At the PBEsol level, a neutral Co vacancy in NbCo2Pt in P4/mmm (32-atom cell) shows a near-Fermi-level density of states (DOS, window half-width ≈ 0.4 eV) of 0.685 states/eV per atom, a spin polarization near E_F of -20.18 %, a M_tot per cell of 4.49 μ_B and a largest atomic spin magnetic moment of 0.492 μ_B.

At the r2SCAN+SOC level, tetragonal VW2Si6 in I4/mmm shows a near-Fermi-level density of states (DOS, window half-width ≈ 0.2 eV) of 0.256 states/eV per atom.

At the rVV10 level, Co substituting for Fe (site 2 of 2) in UFe8Al4 in I4/mmm (6.25% Co) (remark: doubtful) shows a near-Fermi-level density of states (DOS, window half-width ≈ 0.4 eV) of 1.060 states/eV per atom, a spin polarization near E_F of -13.13 % and a largest atomic spin magnetic moment of 1.725 μ_B.

At the r2SCAN level, a niobium-for-tantalum substitution (NbTa) (site 4 of 4) in a sheet of Ta4WSe10 (1 of 8 replaced) shows an a of 3.440 Å, a lattice parameter b of 14.99 Å, a height difference Δz between the highest and lowest atoms of 3.417 Å, a ⟨d⟩ from the doped site to its 6 NNs of 2.610 Å and a per-atom area change ΔA/A_0 of 0.116 %.